First-principles data

1. hexagonal Sn3Ag2Au3 (P6_3/mcm, #193): PET-MAD-S 1.6 (machine-learned potential) (remark: without LO-TO splitting) ω_max(Γ) 149 cm-1
2. tetragonal Sc5SiS4 (I4/m, #87): PBEsol (remark: without LO-TO splitting) ω_max(Γ) 397 cm-1
3. tetragonal IrSc2Mg (P4/mmm, #123): PBEsol (remark: without LO-TO splitting) ω_max(Γ) 260 cm-1
4. TiTa2NbC4 (P4mm): PET-OMAD-S (machine-learned potential) (remark: without LO-TO splitting) ω_max(Γ) 698 cm-1